Fe5Pb (space group P4/mmm, #123), FM state by vdW-DF → net magnetic moment μ 2.06 μB/atom
La2V2B3 (space group C2/m, #12) by DFT (r2SCAN) → mean distance between the B site and its first-shell neighbors 2.094 angstrom
KInP2S7 (space group C2, #5), at a pressure of 0.5 GPa by DFT (r2SCAN) → maximum first-shell bond length around potassium 3.540 angstrom, relative volume variation -2.897 %
Cu2TiSe2Te (space group Imm2, #44) by DFT (PBEsol) → formation energy from the elements -0.39 eV per atom
hcp Al (space group P63/mmc), +0.8% uniaxial strain along [0001] by OFR2 → electronic DOS in a window of about ±0.2 eV centered on the Fermi energy 0.416 states/eV per atom, mean carrier speed at the Fermi energy 14.44 10⁵ m/s
ZrRuMnAl (space group F-43m) by MACE-MPA-0 (machine-learned potential) → lowest zone-center optical phonon frequency (negative if imaginary) 172.3 1/cm
MgCd2Zn3S6 (space group P3m1, #156) by hybrid DFT (HSE06) → theoretical E_gap 2.57 eV
UH2O4 (space group Cmce, #64), (100) biaxial strain, ε = +3% by hybrid DFT (HSE06) → theoretical E_gap 4.04 eV
Mg6Si2NF (space group Fm-3m, #225) by B3LYP → cell volume per atom 15.7 Å³/atom
ScCr2Ge2 (space group I4/mmm, #139), (001) biaxial strain, ε = -0.5% by DFT (r2SCAN) → cell volume per atom 16.7 Å³/atom
Mo4Pt5Pd (space group P4/mmm, #123) by DFT (r2SCAN) → mass per unit volume 16.07 g/cm3, ⟨dNN⟩ 2.723 angstrom, a-axis length 2.730 angstrom, cell length c 20.32 angstrom, avg. NN distance at the Mo site (12 neighbors) 2.771 angstrom
CaSnS2 (space group Fd-3m, #227) by DFT (PBEsol) → hole conductivity effective mass (directional harmonic mean) 0.499 m_0, ΔE vs. P4/mmm order 48.75 meV atom⁻¹
Cd5Zn2STe6 (space group Cm) by DFT (PBEsol) → formation energy from the elements -0.40 eV per atom
Sr4CaCd (space group P4/mmm, #123) by PET-OMAD-S (machine-learned potential) → elastic constant C44 13.07 GPa, isotropic Poisson ratio (VRH) 0.235, aggregate compressional wave velocity VP 3.000 km s⁻¹, polycrystalline transverse sound velocity 1.766 km s⁻¹, Debye temperature from elastic wave velocities 166.2 K
Zr3Se2Te4 (space group P-3m1), -0.75% biaxial strain in the (0001) plane by DFT-LDA → cell volume per atom 26.5 Å³/atom
Sc2ZrO (space group P63/mmc, #194) by hybrid DFT (HSE06) → theoretical E_gap 0.00 eV
Rb3FeH6 (space group Fm-3m, #225) by DFT (r2SCAN) → net magnetic moment μ 0.10 μB/atom
KAlSiO4 (space group I-4, #82), -1.5% (001) biaxial strain, out-of-plane dimension fixed by hybrid DFT (HSE06) → theoretical minimum direct energy gap 6.576 eV, median of the energy distribution of optical transitions 15.42 eV, E_strained − E_unstrained 3.522 meV atom⁻¹, average in-plane stress (tensile positive) -2.176 GPa
ordered TaAs0.5P0.5 (space group Imm2, #44), Imm2 ordering, 17% unlike pairs by DFT-LDA → electronic DOS in a window of about ±0.4 eV centered on the Fermi energy 0.205 states/eV per atom
V2CrN (space group P63/mmc, #194) by DFT (r2SCAN) (remark: doubtful: a missing or small moment may come from starting with too little spin, or none) → formation energy from the elements -0.48 eV per atom
Sn2Ta2O7 (space group C2/m, #12) by DFT (r2SCAN) → hole conductivity effective mass (directional harmonic mean) 0.888 m_0
Nb3NiO8 (space group Cm, #8) by DFT (PBEsol) → cell volume per atom 12.9 Å³/atom
Ta5WCo4 (space group P4/mmm, #123) by MACE-MPA-0 (machine-learned potential) → cell volume per atom 14.8 Å³/atom
ordered MgS0.5Se0.5 (space group Fmmm, #69) by rSCAN (remark: doubtful: it includes the strain energy of another functional's geometry) → formation energy from the elements -1.56 eV per atom
BaSrAu2S2F2 (space group P4mm, #99) by DFT (PBEsol) → cell volume per atom 19.1 Å³/atom
Sr2In2O2S3 (space group C2/m, #12) by DFT (PBEsol) → effective mass of electrons 0.24 m_0
Y3Co7Pt2 (space group R-3m) by hybrid DFT (HSE06) → net magnetic moment μ 1.00 μB/atom
C7H7N5O2S (space group P-1), at 6 GPa by r2SCAN+D3(BJ) (remark: without LO-TO splitting) → top zone-centre optical mode 3606 1/cm
Co4CuIn5 (space group P4/mmm, #123) by PET-OMat-S (machine-learned potential) (remark: without LO-TO splitting) → top zone-centre optical mode 190 1/cm
Ti4S6TeSe (space group P1, #1), in the Mo4S6TeSe lattice by r2SCAN+D3(BJ) → ⟨dNN⟩ 2.405 angstrom, avg. NN distance at the Ti site (6 neighbors) 2.456 angstrom
Ag2SiTe3 (space group Imm2, #44), uniaxially strained by -0.75% along [100] by DFT (r2SCAN) → a-axis length 4.334 angstrom, lattice constant b 13.08 angstrom, cell length c 6.434 angstrom, mass per unit volume 5.706 g/cm3, ⟨dNN⟩ 2.610 angstrom, distance from tellurium to the closest atom in its first coordination shell 2.496 angstrom
Na9NTe3 (space group Pm-3m) by DFT (r2SCAN) → theoretical minimum direct energy gap 1.190 eV